Computed values

Q: What does LDA give for perovskite-phase SrHfO3 with Sn occupying 4 of the Hf sites in 8 formula units (one quasi-random realization, no residual stress) (remark: not checked against measurements)?
A: The energy relative to 0.5 perovskite SrHfO3 + 0.5 perovskite SrSnO3 is -38.1 meV per formula unit.